Simulation summary

Hf0.5Zr0.5O2 on Si(001) with an interfacial SiO2 layer, Si atom (bonded to 3 O at 1.62 to 1.67 Å and 1 Si at 2.51 Å; 1.4 Å from the defect's centre; 2.4 Å into the amorphous SiO2 from the Si/SiO2 interface at the channel's upper face) at an O vacancy (charge 0; 2.2 Å into the amorphous SiO2 from the Si/SiO2 interface at the channel's upper face) in a stack; PBEsol ΔSCF on HSE06 geometries (remark: atoms' shifts narrowly missed their lab check; one small model of the interface; the frozen core made Si's shifts 12% too large in test molecules); core-level Si 2p binding-energy shift (relative to the same atom without the defect) -0.64 eV; initial-state part of the Si 2p shift (relative to the same atom without the defect) -0.09 eV; final-state (screening) part of the Si 2p shift (relative to the same atom without the defect) -0.55 eV
Si(001) with an overlayer of SiO2 (model 2), Si atom (bonded to 4 Si at 2.35 to 2.51 Å; 4.2 Å from the defect's centre; 6.7 Å into the Si from the interface) at interstitial H (charge -1; 9.1 Å into the Si from the interface) in a stack; PBEsol ΔSCF on HSE06 geometries (remark: atoms' shifts narrowly missed their lab check; one small model of the interface; the frozen core made Si's shifts 12% too large in test molecules); core-level Si 2p binding-energy shift (relative to the same atom without the defect) -0.61 eV; initial-state part of the Si 2p shift (relative to the same atom without the defect) -0.52 eV; final-state (screening) part of the Si 2p shift (relative to the same atom without the defect) -0.09 eV
beta-silicon nitride (space group P63/m, #176), Sb-for-Si substitution (SbSi), charge +1, atom: Si with 4 N at 1.71 to 1.75 Å, 3.0 Å from the defect; PBEsol ΔSCF on r2SCAN geometries (remark: such values missed their lab check; the frozen core may make Si's shifts 10 to 20% too large); core-level Si 2p binding-energy shift (relative to the perfect crystal) 0.57 eV
SiO2/Si0.75Ge0.25(001) strained to Si, Si atom (bonded to 3 O at 1.62 to 1.65 Å and 1 Si at 2.59 Å; 1.3 Å from the defect's centre; 1.2 Å into the amorphous SiO2 from the interface) at an O vacancy (charge 0; 0.7 Å into the amorphous SiO2 from the interface) in a stack; r2SCAN ΔSCF on HSE06 geometries (remark: atoms' shifts narrowly missed their lab check; one small model of the interface; the alloy is an ordered stand-in; the frozen core made Si's shifts 12% too large in test molecules; includes this model's interface dipole); core-level Si 2p binding-energy shift (relative to the mean line inside the Si0.75Ge0.25 without the defect) 2.98 eV